Si: silicon with 2 C and 1 F added, structure 6f2fc0 / r2SCAN / energy change from the start -4.14 eV